DFT results

LiAgB$_{2}$S$_{4}$ [I$\bar{4}$] / PET-MAD-S 1.6 (machine-learned potential) / E$_{form}$: -0.65 eV atom⁻¹
Ag5CuO2Te [P4/mmm] / GGA-PBEsol / electronic density of states near the Fermi level (within about 0.2 eV): 0.162 states/eV per atom